Q: What does HISS give for a Si dangling bond (backed by three Si) near the interface of Al2O3 on Si(001) (0.9 Å into the Si from interface 1, the upper (001) face of Si against Al2O3, total charge +1, reaction: Si-H + H in a bond of the channel → bare Si + H2) (remark: one path at one site in one model; an end point may not be fully relaxed; the path dips below its end; the same calculation in HSE06 missed its lab check)?
A: The FS energy vs. bare neutral DB, H2(g) and a hole at the Si VB edge is 0.15 eV.